DFT results

crystal; case; method; remark; result
HCOO adsorbed on the Rh (100) facet; -; rev-vdW-DF2; -; "net Bader charge of the adsorbate -0.53 e; work function change upon adsorption at one adsorbate per 1.16 nm² -0.25 eV; top harmonic vibrational frequency of the adsorbed species 2946 cm-1"
SiH(CH3)3* on O-precovered Mo(110), 10.7 O nm⁻²; 1.12 nm² cell; rev-vdW-DF2; the layer has a lower arrangement that the search missed; "net Bader charge of the adsorbate 0.15 e; change in work function due to adsorption -1.03 eV; top harmonic vibrational frequency of the adsorbed species 3036 cm-1"
CH3CH(CH3)NCCH3 adsorbed on the Co/Si-terminated CoSi2(110) surface; -; rev-vdW-DF2; -; "net Bader charge of the adsorbate -0.94 e; work function change upon adsorption at one adsorbate per 1.21 nm² -1.05 eV; top harmonic vibrational frequency of the adsorbed species 3022 cm-1"
(allyl)(cyclopentadienyl)palladium adsorbed on bare Cu(111); coverage 1.14 per nm², intact; r²SCAN+rVV10; partly dissociated, with a bond stretched by over 18%; "net Bader charge of the adsorbate -0.80 e; adsorbate-induced work function change -1.19 eV"
W(NtBu)2(NMe2)2 adsorbed on Si(100)-(2×1), with one NH2 and one H on each dimer, and every NH2 on the same side of the row; coverage 0.42 per nm², intact; r²SCAN+rVV10; -; "net Bader charge of the adsorbate 0.00 e; VL shift upon adsorption -0.09 eV"
SiMe3(OH) adsorbed on bare monoclinic HfO2(-111); coverage 0.76 per nm², intact; r²SCAN+rVV10; at best metastable, as a reacted form is lower in r2SCAN+rVV10; "net Bader charge of the adsorbate 0.02 e; VL shift upon adsorption -0.58 eV"
CC(CF3)O adsorbed on the Ir (100) facet; -; rev-vdW-DF2; -; "net Bader charge of the adsorbate -0.79 e; work function change upon adsorption at one adsorbate per 1.19 nm² 0.31 eV; top harmonic vibrational frequency of the adsorbed species 1248 cm-1"
atomic iodine on the Si-terminated (011) surface of MnP-type RhSi (lattice axes b < a < c), precovered with 20.2 Rh atoms per nm²; 1.58 nm² cell; rev-vdW-DF2; -; "net Bader charge of the adsorbate -0.06 e; change in work function due to adsorption -0.14 eV; top harmonic vibrational frequency of the adsorbed species 124 cm-1"
NH2NH on C2H5-precovered Ru(0001) (5.9 C2H5/nm²); 1.02 nm² cell; rev-vdW-DF2; -; "net Bader charge of the adsorbate -0.30 e; change in work function due to adsorption -0.15 eV; top harmonic vibrational frequency of the adsorbed species 3352 cm-1"
adsorbed RuF5 on Al-terminated RuAl(100) carrying 14.9 pre-adsorbed H per nm²; 1.07 nm² cell; rev-vdW-DF2; the layer rearranges into a higher form than its reference, and a lower one may exist; "net Bader charge of the adsorbate -2.93 e; change in work function due to adsorption 1.09 eV; top harmonic vibrational frequency of the adsorbed species 596 cm-1"
SiH3N(CH3)2 on nickel-terminated δ-Ni2Si(100) (axes b < a < c) with a pre-existing silicon coverage of 13.4 atoms per nm²; 1.05 nm² cell; rev-vdW-DF2; the surface itself rearranges; "net Bader charge of the adsorbate -0.05 e; change in work function due to adsorption -1.27 eV; top harmonic vibrational frequency of the adsorbed species 3039 cm-1"
CoCp(CO)2 adsorbed on bare rutile TiO2(110); coverage 0.87 per nm², intact; r²SCAN+rVV10; -; "net Bader charge of the adsorbate 0.06 e; VL shift upon adsorption -0.96 eV"
Cu(iPr-amd) adsorbed on Al-terminated θ-CuAl2(001) precovered with 0.5 iPr-amd per nm²; 1.83 nm² cell, iPr-amd: N,N'-diisopropylacetamidinate; rev-vdW-DF2; -; "net Bader charge of the adsorbate -1.30 e; change in work function due to adsorption -0.39 eV; top harmonic vibrational frequency of the adsorbed species 3136 cm-1"
NH3 on Al/Co-terminated CoAl(110) in the presence of preadsorbed iodine (3.3 × 10¹⁴ atoms/cm²); 0.91 nm² cell; rev-vdW-DF2; -; "net Bader charge of the adsorbate 0.10 e; change in work function due to adsorption -0.54 eV; top harmonic vibrational frequency of the adsorbed species 3402 cm-1"
CH4 adsorbed on Al-terminated γ-TiAl(110) precovered with 10.2 CH3 per nm²; 1.37 nm² cell; rev-vdW-DF2; "the surface itself rearranges; the layer rearranges into a lower form than its reference; may include a further rebuilding of the surface"; "net Bader charge of the adsorbate -0.01 e; change in work function due to adsorption -0.01 eV; top harmonic vibrational frequency of the adsorbed species 3058 cm-1"
ZrCp(NMe2)3 adsorbed on bare NiSi(010), in the setting Pnma, whose b is the shortest axis; coverage 0.44 per nm², intact; r²SCAN+rVV10; "partly dissociated, with a bond stretched by over 18%; the thin slab distorts; the surface is metastable, as it has a lower form"; net Bader charge of the adsorbate -0.42 e
COH on Al/Cu-terminated η2-CuAl(001) (axis setting b < c < a); -; rev-vdW-DF2; -; "net Bader charge of the adsorbate -1.78 e; work function change upon adsorption at one adsorbate per 1.23 nm² -0.11 eV; top harmonic vibrational frequency of the adsorbed species 3556 cm-1"
SiHCl3 on CH2CHCH2-covered, Si-terminated NiSi2(111) (CH2CHCH2 coverage 5.2 nm⁻²); 1.15 nm² cell; rev-vdW-DF2; "the surface itself rearranges; the layer has a lower arrangement that the search missed; the search may have missed a lower arrangement of the layer"; "net Bader charge of the adsorbate -0.01 e; change in work function due to adsorption -0.11 eV; top harmonic vibrational frequency of the adsorbed species 2230 cm-1"
cyclo[C(CH2)CCCHCH] species on the Al-terminated (110) face of D0₂₃-ZrAl3; -; rev-vdW-DF2; -; "net Bader charge of the adsorbate -2.77 e; work function change upon adsorption at one adsorbate per 1.47 nm² 0.00 eV; top harmonic vibrational frequency of the adsorbed species 3104 cm-1"
Hf(CH3O)(MeCp)(CH3) adsorbed on Hf/N-terminated HfN(100); -; rev-vdW-DF2; -; "net Bader charge of the adsorbate -0.38 e; work function change upon adsorption at one adsorbate per 1.54 nm² -0.16 eV; top harmonic vibrational frequency of the adsorbed species 3137 cm-1"
MoI4 adsorbed on (112)-oriented, Si-terminated tetragonal MoSi2 after prior adsorption of 8.1 Cl atoms/nm²; 1.24 nm² cell; rev-vdW-DF2; "the surface itself rearranges; it may split as it lands; the layer has a lower arrangement that the search missed; may include a further rebuilding of the surface"; "net Bader charge of the adsorbate 0.18 e; change in work function due to adsorption -0.50 eV; top harmonic vibrational frequency of the adsorbed species 261 cm-1"
CH2CH(CH2)NH2 adsorbate on NiAl(100), Al-terminated; -; rev-vdW-DF2; -; "net Bader charge of the adsorbate -1.54 e; work function change upon adsorption at one adsorbate per 1.0 nm² -0.60 eV; top harmonic vibrational frequency of the adsorbed species 3336 cm-1"
EtOH adsorbed on InP(100)-(2×2), ending in P dimers with one H each; coverage 0.72 per nm², intact; r²SCAN+rVV10; -; "net Bader charge of the adsorbate -0.03 e; VL shift upon adsorption -0.34 eV"
SiH4 on CH3O-covered, Si-terminated NbSi2(10-12) (CH3O coverage 7.8 nm⁻²); 1.53 nm² cell; rev-vdW-DF2; "the surface itself rearranges; an adsorbed state may be short-lived; it may split as it lands"; "net Bader charge of the adsorbate 0.01 e; change in work function due to adsorption 0.03 eV; top harmonic vibrational frequency of the adsorbed species 2183 cm-1"
WF6 adsorbate on a GaN(10-10) slab whose top Ga each carry one F and whose top N each carry one H; coverage 1.01 per nm², intact; r²SCAN+rVV10; -; "net Bader charge of the adsorbate -0.01 e; VL shift upon adsorption -0.34 eV"
trisilylamine adsorbed on bare Ni(111); coverage 1.20 per nm², intact; r²SCAN+rVV10; at best metastable, as a reacted form is lower in r2SCAN+rVV10; "net Bader charge of the adsorbate 0.13 e; adsorbate-induced work function change -0.63 eV; absolute Hirshfeld spin moment of the adsorbate 0.09 μ_B"
Co(acac)2 adsorbed on Co/Si-terminated CoSi(100) precovered with 1.9 acac per nm²; 1.56 nm² cell, acac: acetylacetonate; rev-vdW-DF2; -; "net Bader charge of the adsorbate -0.03 e; change in work function due to adsorption -0.05 eV; top harmonic vibrational frequency of the adsorbed species 3108 cm-1"
SiMe3(NMe2) adsorbed on fluorinated monoclinic ZrO2(001), with 7.5 bridging F per nm²; coverage 0.93 per nm², intact; r²SCAN+rVV10; -; "net Bader charge of the adsorbate 0.12 e; VL shift upon adsorption -0.88 eV"
Si(OEt)4 adsorbed on bare β-Si3N4(0001); coverage 0.67 per nm², intact; r²SCAN+rVV10; "partly dissociated, with a bond stretched by over 18%; the surface is metastable, as it has a lower form"; "net Bader charge of the adsorbate -0.05 e; VL shift upon adsorption -1.29 eV"
Cl2 on a fluorinated rutile SnO2(110) slab with 4.7 terminal and 4.7 bridging F per square nanometre; coverage 0.78 per nm², intact; r²SCAN+rVV10; the gap nearly closes, so it's sensitive to the cell and method; "net Bader charge of the adsorbate 0.03 e; VL shift upon adsorption -0.10 eV"
RuCp2 adsorbed on a free monolayer of MoSe2; coverage 0.66 per nm², intact; r²SCAN+rVV10; -; "net Bader charge of the adsorbate -0.01 e; VL shift upon adsorption -0.12 eV"
Si2Cl6 on PF3-covered, Si-terminated Mo3Si(110) (PF3 coverage 3.0 nm⁻²); 1.35 nm² cell; rev-vdW-DF2; -; "net Bader charge of the adsorbate 0.02 e; change in work function due to adsorption -0.13 eV; top harmonic vibrational frequency of the adsorbed species 580 cm-1"